Simulation summary

A neutral Sn vacancy (3-fold site) in Sn4As3 (R-3m) (28-atom cell, Sn-rich) was studied in PBEsol, where its defect formation enthalpy ΔH_f equals 1.09 eV.
A neutral O interstitial (O_i) in K3ClI2 (C2/m) (+2.4% biaxial epitaxial strain on (11-20) (ordered-phase indexing), 24-atom simulation cell, elemental phases as reference) was studied in LDA (remark: doubtful: it includes the strain energy of another functional's geometry), where its defect formation enthalpy ΔH_f equals 0.08 eV.
Within PBE, the neutral Al vacancy (V_Al) in ZnAl intermetallic (R-3m) (50-atom host supercell, Zn-rich regime) is found to have a defect formation enthalpy ΔH_f of 0.63 eV.
A neutral native Au interstitial (Au_i) in ScAu3 intermetallic (P6_3/mmc) (24-atom host supercell, Sc-rich regime) was studied in RPBE (remark: doubtful: it includes the strain energy of another functional's geometry), where its defect formation enthalpy ΔH_f equals 4.07 eV.
Within PW91, a neutral H interstitial (H_i) in ordered Si0.5Ge0.5 (Pm) (32-atom host supercell, Ge-rich regime) (remark: doubtful: it includes the strain energy of another functional's geometry) is found to have a defect formation enthalpy ΔH_f of 1.45 eV.
The neutral N vacancy (V_N) (site 8 of 8) in ordered Si2.5Ge0.5N4 (Pm) (28-site supercell, all Δμ = 0 relative to the elemental phases) was studied in PBEsol (remark: doubtful), where its defect formation enthalpy ΔH_f equals 5.49 eV.
The neutral Cs vacancy (V_Cs) in CsKTeCl6 (F-43m) (36-site supercell, all Δμ = 0 relative to the elemental phases) was studied in MACE-MPA-0 (machine-learned potential), where its defect formation enthalpy ΔH_f equals 3.95 eV.
A neutral Ge antisite on the Si site (Ge_Si) (site 2 of 5) in ordered Ge0.375Si0.625 (Cm) (32-atom host supercell, Si-rich regime) was studied in PET-OMAD-S (machine-learned potential), where its defect formation enthalpy ΔH_f equals -0.02 eV.
A neutral Ge antisite on the Hf site (Ge_Hf) in hafnium germanate (Cmmm) (24-site supercell, all Δμ = 0 relative to the elemental phases) was studied in MACE-MPA-0+D3(BJ) (machine-learned potential), where its defect formation enthalpy ΔH_f equals 5.76 eV.
The neutral Ge vacancy (V_Ge) (site 6 of 6) in ordered GeSe0.5Te0.5 (P3m1) (36-site supercell, all Δμ = 0 relative to the elemental phases) was studied in r2SCAN, where its defect formation enthalpy ΔH_f equals 0.53 eV.
Within r2SCAN, the neutral Mo vacancy (V_Mo) in tantalum molybdenum carbide TaMoC2 (P-6m2) (36-site supercell, all Δμ = 0 relative to the elemental phases) is found to have a defect formation enthalpy ΔH_f of 5.71 eV.
Within PET-OMat-S+D3(BJ) (machine-learned potential), the neutral N vacancy (V_N) (site 1 of 8) in ordered Si0.5Ge2.5N4 (Pm) (28-site supercell, all Δμ = 0 relative to the elemental phases) is found to have a defect formation enthalpy ΔH_f of 3.18 eV.